| formula | symmetry | theory | remark | energy per atom referenced to the C222-ordered phase with 100% unlike pairs [meV atom⁻¹] |
|---|---|---|---|---|
| monoclinic Rb₂Li₂ZrS₄ | C2 | mBEEF | doubtful: it includes the strain energy of another functional's geometry | 123.5 |